1. Pb₃Cd₂SeTe₄ in R3̄m: TM enthalpy of formation -0.4 eV per atom